Simulation summary

Q: What does rVV10 give for a sheet of HPbOI in C2/m (2 layers)?
A: The cleavage energy is 0.54 J/m2.